Computed values

- ScSbSeTe2 in No. 12: PBE+D3(BJ) cell volume per atom 28.4 Å^3/atom
- germanium(II) sulfide (GeS), freestanding sheet, with the lattice vectors of GeSe: GGA-PBE ionisation energy 5.24 eV
- NaTl in Fd-3m: optB86b-vdW calculated E_g 0.00 eV
- ordered Ba0.5Sr0.5F2 in No. 227: GGA-PBE electron band mass 0.50 mₑ